Calculations on Ag2SrAs2 (space group P4/nmm) with PET-OMat-S (machine-learned potential) (remark: without LO-TO splitting) yield a highest Γ-point phonon frequency of 199 cm⁻¹. Calculations on cubic perovskite SnMgO3 with PET-OMat-S (machine-learned potential) yield a softest optical mode frequency at q = 0 (negative if unstable) of -251.1 cm⁻¹. Calculations on SrBa3Si8 (space group R32) ((11-20)-plane biaxial strain: -1.6%) with PET-OMat-S (machine-learned potential) yield a mean atomic volume of 25 Å³ per atom. With PBE, we obtain for GeSi5N8 (space group R-3m) a mean atomic volume of 9 Å³ per atom. Calculations on CdZn2SeTe2 (space group Cm) (+2.4% biaxial strain in the (010) plane) with PBEsol yield a mean atomic volume of 29 Å³ per atom. With r2SCAN, we obtain for cubic K2SnBr6 (space group Fm-3m) (on the lattice of K2SeBr6) an electron effective mass of 0.31 m_0. Calculations on NiRu5 (space group P-3m1) with SevenNet-l3i5 (machine-learned potential) yield an elastic modulus C44 of 66.50 GPa, a ν (Hill average) of 0.365, a longitudinal sound velocity vl (polycrystalline) of 5.698 km/s, an aggregate shear-wave velocity VS of 2.630 km/s and an elastic-constant Debye temperature TD of 368.3 K. With WC, we obtain for MoP2 (space group C2/m) a DOS within ~0.2 eV of EF of 0.225 states/eV per atom.